Computed values

CsRb2CeCl6 (space group R3)
functional: r²SCAN
magnetization M: 0.10 μ_B/atom

HfV2S4Se2 (space group P-3m1), on the lattice of HfZr2S4Se2
functional: r²SCAN
magnetization M: 0.24 μ_B/atom

MgTaCo2 (space group P4/mmm), +1.6% (001) biaxial strain, out-of-plane dimension fixed
functional: r2SCAN+rVV10
magnetization M: 0.34 μ_B/atom

TiPdTe4 (space group P-3m1), in the unit cell of PtPdTe4
functional: OFR2
magnetization M: 0.07 μ_B/atom

MoCo5 (space group Cmmm), in the unit cell of MoPd5
functional: PBEsol
remark: doubtful
magnetization M: 1.02 μ_B/atom

ZrTi2CuCd2 (space group I4/mmm), in the unit cell of ZrTi2CuIn2
functional: BEEF-vdW
remark: doubtful: the cell isn't fully relaxed
magnetization M: 0.12 μ_B/atom

CoNiCd2 (space group P4/mmm)
functional: PBEsol
remark: doubtful
magnetization M: 0.26 μ_B/atom

VSeBr (space group P21/m), at 6 GPa
functional: MN15-L
magnetization M: 0.67 μ_B/atom

VF3 (space group Pm-3m)
functional: PBEsol
magnetization M: 0.50 μ_B/atom

BaCrF6 (space group R-3m)
functional: MVS
magnetization M: 0.25 μ_B/atom

WVTiC3 (space group P-6)
functional: r²SCAN
magnetization M: 0.37 μ_B/atom

LuGdO4 (space group Cm)
functional: PBEsol
magnetization M: 1.17 μ_B/atom

MgVO2 (space group C2/m), under uniaxial strain of +1% in the [100] direction
functional: WC
magnetization M: 0.00 μ_B/atom

Ca2MgCo2 (space group Immm)
functional: HSE06
magnetization M: 0.64 μ_B/atom

Fe2Co (space group P-3m1)
functional: optPBE-vdW
magnetization M: 2.29 μ_B/atom

PdFeOTe (space group P4/nmm), -1.5% uniaxial strain along [110]
functional: PBEsol+SOC
magnetization M: 0.76 μ_B/atom

A15 Fe, -1.2% equibiaxial strain in (001)
functional: mTASK
magnetization M: 2.84 μ_B/atom
experimental value: unstrained Fe (phase not stated): saturation moment per atom 2.22 μB (bulk crystalline)

MnGaGe (space group P4/nmm), under uniaxial strain of -0.8% in the [100] direction
functional: r²SCAN
magnetization M: 1.01 μ_B/atom
experimental value: unstrained MnGaGe (Cu2Sb type, P4/nmm): saturation moment per atom 0.553 μB

NaIrF6 (space group R-3)
functional: r²SCAN
magnetization M: 0.25 μ_B/atom

Co3CuAl2 (space group P4mm), +3% (001) biaxial strain, out-of-plane dimension fixed
functional: LDA
magnetization M: 0.40 μ_B/atom

FeAuF6 (space group R-3), +1.6% (10-10) biaxial strain, out-of-plane dimension fixed
functional: BLYP
magnetization M: 0.38 μ_B/atom

Y2TiNbGe2 (space group P-4m2)
functional: BEEF-vdW
magnetization M: 0.00 μ_B/atom

AgMnO2 (space group C2/m), +2% biaxial strain in the (100) plane, other dimensions held
functional: optB86b-vdW+SOC
remark: not the ground state
magnetization M: 1.00 μ_B/atom

NbNiCo4 (space group F-43m), in the unit cell of NbIrCo4
functional: HSEsol
magnetization M: 1.14 μ_B/atom